formula; space group; case; functional; result
Ti4Al2CN; P-3m1, trigonal; -1.5% biaxial strain in the (0001) plane; DFT-PBEsol; V/N 13.0 Å³/atom
HfTiSi2C4; P3m1; +1.5% biaxial strain in the (0001) plane; GW (G₀W₀@PBE); calculated electronic band gap 1.56 eV
ferruccite (sodium tetrafluoroborate); Cmcm, orthorhombic; -; HSE06@PBE; calculated electronic band gap 10.35 eV
Sn3HfO8; Cmmm, orthorhombic; -; DFT (r2SCAN); V/N 12.2 Å³/atom
ZrAs; Fm-3m; -; PET-OMat-S (machine-learned potential); "Voigt–Reuss–Hill shear modulus 43.99 GPa; polycrystalline Young's modulus (Hill) 117.9 GPa; elastic constant C11 278.1 GPa; elastic constant C12 44.77 GPa; elastic constant C44 19.69 GPa"
Hf4S7Se; Pm, monoclinic; -; PET-OMAD-S+D3(BJ) (machine-learned potential); lowest optical phonon frequency at Γ (imaginary shown as negative) 24.80 cm-1
Mg4Hf2SiGeN8; P1, triclinic; -; RPBE; direction-averaged hole mass mh (harmonic mean) 2.615 m_0
Ti5S8; C2/m, monoclinic; -1.2% biaxial strain in the (001) plane; DFT (r2SCAN); calculated electronic band gap 0.00 eV